DFT results

HSE06 on r²SCAN+rVV10 geometries gives polar Pca2₁ orthorhombic HfO<sub>2</sub> (stress-free, uniform polarization reversal with oxygen crossing the cation planes, through Pbcm) (remark: not checked against measurements) a ferroelectric switching barrier of 200.1 meV per formula unit.